Simulation summary

According to PBEsol, SnPb3O6 (space group R-3) has a min. optical phonon freq. at Γ (imag. as negative) of 69.35 1/cm, an average high-frequency dielectric constant of 7.594 and an orientationally averaged refractive index in the long-wavelength limit of 2.756.